Computed values

compound  space group  theory  net magnetization [Bohr magnetons per atom]
EuZn  Pm-3m  r2SCAN  0.00